Computed values

When Mg2N3Nb (Cmme, orthorhombic) is calculated with r2SCAN, the electronic permittivity by r2SCAN is 5.84.
When MnFeV2O6 (P1) is calculated with r²SCAN+U, the density is 4.88 g/cm³ and the energy above competing phases is 19 meV/atom.
We ran r2SCAN on Cs2O4PbZn (I-4, tetragonal) and found that its volume is 20.2 Å³/atom.
We ran r2SCAN on Al4Fe3Rh (P4/mmm, tetragonal) and found that its shear modulus is 91 GPa and its Young's modulus is 227 GPa.
When wurtzite CdO(20-21) surface is calculated with r2SCAN (remark: may be polar), the surface energy is 1.08 J/m2. When CdO (Fm-3m) is measured, the mean surface energy is 0.5 J/m² (rough surface enthalpy from heat of dissolution of powder, heat of solution calorimetry).
We ran r2SCAN on Fe4AlGeSi4 (P4/mmm) and found that its volume is 11.9 Å³/atom.
We ran r2SCAN on Ba4FMn2O11SbTa (I4mm, tetragonal) and found that its volume is 13.7 Å³/atom.
When Ba2GaO3 (P1, triclinic) is calculated with r2SCAN, the calculated least direct gap is 1.80 eV.
We ran r2SCAN on CaFe2N3Sc (P42/mmc, tetragonal) and found that its calculated least direct gap is 0.09 eV.
When Nb4As3 (Cmcm) is calculated with r2SCAN, the formation energy is -0.70 eV/atom.
When MnScSi(21-31) surface (P-62m, hexagonal) is calculated with r2SCAN, the surface energy is 1.72 J/m2.
When Pt3S2 (Pmmm) is calculated with r²SCAN+rVV10, the volume is 17.7 Å³/atom.
When CuMgO2 (I41/amd, tetragonal) is calculated with r²SCAN+U, the bulk modulus is 156 GPa.
When gamma-N4Si3 is calculated with derived from r²SCAN and from diffusion Monte Carlo on cohesion (with LDA's fixed nodes), the cohesive energy per volume by diffusion Monte Carlo is 0.715 eV/Å³.
We ran r2SCAN on the (210) surface of KBe4P3 (P-43m) and found that its surface energy is 0.54 J/m2.
When CaCuO2 (Cmmm, orthorhombic) is calculated with r²SCAN+U, the volume is 11.8 Å³/atom.